First-principles data

With the study of adsorption in HSE06+D4 (starting from r2SCAN's structures), we obtain for a 4H-CSi(11-20) slab a HSE06+D4 adsorption energy of hydrogen of -0.94 eV.
Calculations on the (131) surface of MgAu2 in Cmcm with the study of adsorption in HSE06+D4 (starting from r2SCAN's structures) yield a HSE06+D4 adsorption energy of hydrogen of -0.08 eV, a HSE06-D4 adsorption energy of CO of -0.37 eV and an E_ads(H) − E_ads(CO) (HSE06+D4) of 0.29 eV.